formula  method  remark  Ea relative to separately adsorbed reactants [eV]
reaction step from MoF5* and AlH3* to AlH3F* and MoF4* on the Mo(110) facet  r2SCAN+rVV10//rev-vdW-DF2  the same calculation in rev-vdW-DF2 missed its lab check; a reactant or product has no intact minimum; further bonds break past the saddle  0.80
elementary step CHCHCCHCHO* + O* → CCHCCHCHO* + OH* on Ru(0001)  rev-vdW-DF2  this method missed its lab check  1.46
elementary step Rh(CH2CHCH2)(CO)2* + O* → Rh(CH2CHCH)(CO)2* + OH* on Rh(111)  optB88-vdW//rev-vdW-DF2  the same calculation in rev-vdW-DF2 missed its lab check  1.57